Crystal	Case	Method	Remark	1σ site-to-site variation in the vertical trap level above E_V, charge state change +1 to 0 [eV]	1σ site-to-site variation in the vertical trap level above E_V, charge state change 0 to +1 [eV]	1σ site-to-site variation in the vertical trap level above E_V, charge state change 0 to -1 [eV]	1σ site-to-site variation in the vertical trap level above E_V, charge state change -1 to 0 [eV]
HfSiO4 glass	As on the Hf site	hybrid DFT (HSE06)	this method missed its lab check; a learned potential made the glass	0.42	0.70	0.61	0.27